Calculated properties

gaseous CdF2 (name: cadmium difluoride) was studied in PBE0-D3(BJ)//ωB97X-D3(BJ) (remark: not checked against measurements; this method's vertical and adiabatic electronic energies are in an impossible order, so at least one is poor), where its adiabatic ionisation potential (AIP) equals 12.79 eV.
gaseous SbH2(NEt2) (name: (diethylamido)dihydridoantimony) was studied in CCSD(T)//ωB97X-D3(BJ) (remark: not checked against measurements; the ion is at best metastable), where its adiabatic ionisation potential (AIP) equals 7.46 eV, its AEA equals -0.21 eV and its anion vertical detachment energy equals 0.97 eV.
gaseous Se(NHMe)(NEtMe) (name: (ethylmethylamido)(methylamido)selenium) was studied in ωB97M-V//ωB97X-D3(BJ) (remark: not checked against measurements; the ion is at best metastable), where its adiabatic ionisation potential (AIP) equals 7.22 eV, its adiabatic electron affinity for forming the anion as weakly bound fragments equals -0.13 eV and its vertical electron detachment energy of the weakly bound anionic fragment complex equals 2.15 eV.
Within ωB97M-V//ωB97X-D3(BJ), gaseous V(NtBu)Br3 (name: tribromo(tert-butylimido)vanadium) (remark: not checked against measurements) is found to have an adiabatic ionisation potential (AIP) of 9.51 eV.